First-principles data

F-covered Co(0001) surface (atomic F adlayer), 0.85 nm² cell
functional: rev-vdW-DF2
work function of the adsorbate-covered surface at 1.2 per nm²: 5.33 eV
average Bader charge per adsorbate at a coverage of 1.2 nm⁻²: -0.68 e
work function of the adsorbate-covered surface at 4.7 per nm²: 5.74 eV
average Bader charge per adsorbate at a coverage of 4.7 nm⁻²: -0.67 e
work function of the adsorbate-covered surface at 7.1 per nm²: 6.06 eV
average Bader charge per adsorbate at a coverage of 7.1 nm⁻²: -0.66 e

W (Im-3m), free-standing 2.92 nm thick (110) film, 13 atomic layers
functional: DFT (r2SCAN)
remark: this method missed its lab check on elements' work functions
workfunction ϕ: 4.86 eV

coherently strained Zr film on bare MgO(100), 2 monolayers
functional: r²SCAN+rVV10
vacuum level relative to the Fermi level: 4.13 eV
nearest-neighbor distance from the first layer to substrate O: 2.46 angstrom
magnitude of the topmost atomic layer's Hirshfeld magnetic moment per atom (spin only): 0.45 μB
first moment of the top layer's d-projected DOS relative to EF: 1.58 eV

Ni-terminated (100) surface of δ-phase Ni2Si with adsorbed H atoms (lattice axes b < a < c), 1.05 nm² cell
functional: rev-vdW-DF2
work function of the adsorbate-covered surface at 11.5 per nm²: 5.33 eV
average Bader charge per adsorbate at a coverage of 11.5 nm⁻²: -0.33 e
work function of the adsorbate-covered surface at 13.4 per nm²: 5.32 eV
average Bader charge per adsorbate at a coverage of 13.4 nm⁻²: -0.30 e

an adlayer of acac on Al/Ni-terminated NiAl(110), 1.64 nm² cell, acac: acetylacetonate
functional: rev-vdW-DF2
remark: the surface itself rearranges; at best metastable in rev-vdW-DF2; may be far too high, as forms that rebuild the surface were set aside
work function of the adsorbate-covered surface at 4.9 per nm²: 3.52 eV
average Bader charge per adsorbate at a coverage of 4.9 nm⁻²: -1.11 e

molybdenum (Im-3m), freestanding 2.37 nm (100) film, 15 atomic layers
functional: PBEsol on rescaled r²SCAN geometries
remark: this method missed its lab check on elements' work functions
workfunction ϕ: 3.98 eV

clean Rh(100) surface after uptake of 27.9 O atoms/nm², 1.15 nm² cell
functional: RPBE//r²SCAN+rVV10
remark: a rebuilt layer, which a real surface needn't reach; r2SCAN+rVV10 missed its lab check on level shifts
vacuum level relative to the Fermi level: 6.73 eV
work function change relative to the unmodified surface: 1.81 eV

titanium trialuminide (I4/mmm), freestanding 0.69 nm (112) film, D022 structure, 3 atomic layers
functional: DFT (r2SCAN)
remark: this method missed its lab check on elements' work functions; magnetic here, unlike the bulk, perhaps spuriously
workfunction ϕ: 4.10 eV

O adsorbed on clean TiN(100), coverage 11.2 nm⁻², 0.71 nm² cell
functional: RPBE//r²SCAN+rVV10
remark: a rebuilt layer, which a real surface needn't reach; the slab may be too thin
vacuum level relative to the Fermi level: 5.29 eV
work function change relative to the unmodified surface: 2.66 eV

NH adlayer on the Mo/N-terminated β-Mo2N(001) surface, 1.08 nm² cell
functional: rev-vdW-DF2
work function of the adsorbate-covered surface at 6.5 per nm²: 3.40 eV
average Bader charge per adsorbate at a coverage of 6.5 nm⁻²: -0.93 e
work function of the adsorbate-covered surface at 16.7 per nm²: 4.46 eV
average Bader charge per adsorbate at a coverage of 16.7 nm⁻²: -0.72 e

adsorbed CN on the (111) surface of nickel, 0.85 nm² cell
functional: rev-vdW-DF2
remark: the surface itself rearranges; at best metastable in rev-vdW-DF2
work function of the adsorbate-covered surface at 10.6 per nm²: 8.25 eV
average Bader charge per adsorbate at a coverage of 10.6 nm⁻²: -0.50 e

Ti on Ir(111) in pseudomorphic registry, 1 monolayer
functional: r²SCAN+rVV10
vacuum level relative to the Fermi level: 4.43 eV
nearest-neighbor distance from the first layer to substrate Ir: 2.69 angstrom
Bader atomic charge averaged over the first layer: 0.55 e
magnitude of the topmost atomic layer's Hirshfeld magnetic moment per atom (spin only): 1.28 μB
first moment of the top layer's d-projected DOS relative to EF: 1.33 eV

SiH/t-MoSi2(112), Si-terminated surface, 1.24 nm² cell
functional: rev-vdW-DF2
remark: the surface itself rearranges; at best metastable in rev-vdW-DF2
work function of the adsorbate-covered surface at 12.1 per nm²: 4.52 eV
average Bader charge per adsorbate at a coverage of 12.1 nm⁻²: -0.02 e
work function of the adsorbate-covered surface at 12.9 per nm²: 4.47 eV
average Bader charge per adsorbate at a coverage of 12.9 nm⁻²: -0.02 e

coherently strained W film on bare TiN(100), 1 monolayer
functional: r²SCAN+rVV10
vacuum level relative to the Fermi level: 4.84 eV
nearest-neighbor distance from the first layer to substrate N: 2.00 angstrom
Bader atomic charge averaged over the first layer: 0.09 e
magnitude of the topmost atomic layer's Hirshfeld magnetic moment per atom (spin only): 0.00 μB
first moment of the top layer's d-projected DOS relative to EF: 0.02 eV

TaN (P-6m2), free-standing 1.78 nm thick (10-10) film, 14 atomic layers, unlike faces with the top one Ta-terminated
functional: PBEsol on rescaled r²SCAN geometries
remark: this method missed its lab check on elements' work functions
average work function of the top and bottom surfaces: 5.43 eV

atomic O overlayer on the Al-terminated γ-TiAl(110) surface, 1.37 nm² cell
functional: rev-vdW-DF2
remark: the surface itself rearranges; may be far too high, as forms that rebuild the surface were set aside
work function of the adsorbate-covered surface at 19.0 per nm²: 5.81 eV
average Bader charge per adsorbate at a coverage of 19.0 nm⁻²: -1.56 e

copper (Fm-3m), freestanding 1.24 nm (111) film, 6 atomic layers, with 9 N atoms/nm² adsorbed in an ordered layer on the top face
functional: DFT (r2SCAN)
remark: this method missed its lab check on elements' work functions; the adsorbed layer is unstable against desorbing as molecules
average work function of the top and bottom surfaces: 5.77 eV

CH3 overlayer on CoSi(100) with both Co and Si exposed, 1.17 nm² cell
functional: rev-vdW-DF2
work function of the adsorbate-covered surface at 6.8 per nm²: 4.32 eV
average Bader charge per adsorbate at a coverage of 6.8 nm⁻²: -0.54 e
work function of the adsorbate-covered surface at 8.5 per nm²: 4.47 eV
average Bader charge per adsorbate at a coverage of 8.5 nm⁻²: -0.48 e
work function of the adsorbate-covered surface at 10.2 per nm²: 4.56 eV
average Bader charge per adsorbate at a coverage of 10.2 nm⁻²: -0.43 e

Ru (P63/mmc), free-standing 1.07 nm thick (0001) film, 5 atomic layers, with 7.9 Cl atoms/nm² adsorbed in an ordered layer on the top face
functional: DFT (r2SCAN)
remark: this method missed its lab check on elements' work functions
average work function of the top and bottom surfaces: 5.03 eV

Ta on Fe(100) in pseudomorphic registry, 3 monolayers
functional: r²SCAN+rVV10
vacuum level relative to the Fermi level: 4.89 eV
nearest-neighbor distance from the first layer to substrate Fe: 2.67 angstrom
Bader atomic charge averaged over the first layer: 0.34 e
magnitude of the topmost atomic layer's Hirshfeld magnetic moment per atom (spin only): 0.09 μB
first moment of the top layer's d-projected DOS relative to EF: 0.98 eV

Br adsorbed on clean RuAl(110), coverage 8.0 nm⁻², 1.00 nm² cell
functional: rev-vdW-DF2//r²SCAN+rVV10
remark: r2SCAN+rVV10 missed its lab check on level shifts; r2SCAN+rVV10's magnetism here may be an artefact
vacuum level relative to the Fermi level: 4.70 eV
work function change relative to the unmodified surface: -0.23 eV

Pt on Au(100) in pseudomorphic registry, 1 monolayer
functional: r²SCAN+rVV10
vacuum level relative to the Fermi level: 5.89 eV
nearest-neighbor distance from the first layer to substrate Au: 2.80 angstrom
Bader atomic charge averaged over the first layer: -0.09 e
magnitude of the topmost atomic layer's Hirshfeld magnetic moment per atom (spin only): 0.00 μB
first moment of the top layer's d-projected DOS relative to EF: -1.57 eV

O-covered CoSi2(110) surface with Co/Si termination (atomic O adlayer), 1.21 nm² cell
functional: rev-vdW-DF2
remark: the surface itself rearranges; lies above a mixture of thinner and denser layers in rev-vdW-DF2
work function of the adsorbate-covered surface at 7.4 per nm²: 5.64 eV
average Bader charge per adsorbate at a coverage of 7.4 nm⁻²: -1.59 e
work function of the adsorbate-covered surface at 12.4 per nm²: 5.75 eV
average Bader charge per adsorbate at a coverage of 12.4 nm⁻²: -1.58 e

pseudomorphic Fe on Pt(100), 2 monolayers
functional: r²SCAN+rVV10
remark: the program warned about an electronic state
vacuum level relative to the Fermi level: 4.00 eV
nearest-neighbor distance from the first layer to substrate Pt: 2.61 angstrom
Bader atomic charge averaged over the first layer: 0.36 e
magnitude of the topmost atomic layer's Hirshfeld magnetic moment per atom (spin only): 3.25 μB
first moment of the top layer's d-projected DOS relative to EF: -1.59 eV